Simulation summary

Compound & System & Method & Spin multiplicity of the ground state \\
\hline
gaseous CoCp(PF3)⁻ & anion of: (cyclopentadienyl)(trifluorophosphine)cobalt & ωB97M-V//ωB97X-D3(BJ) & 2 \\
gaseous Pt(NH2)(acac)⁺ & cation of: (acetylacetonato)(amido)platinum & ωB97M-V//ωB97X-D3(BJ) & 2 \\